Calculated properties

At the r2SCAN molecular dynamics level, the recoil ejection of O from the surface of initially bare Ru(10-10), then modified (added O: 6.5 per nm²) (kick along the outward normal to the O atom, which has 3 O-Ru bonds to the surface and is outermost, 0.92 nm² cell at 0 K) (remark: not checked against measurements) shows an outward E_kin of O after escape (estimate for 6.101 eV recoil) of 0.05 eV and an outward E_kin of O after escape (estimate for 7.996 eV recoil) of 2.23 eV.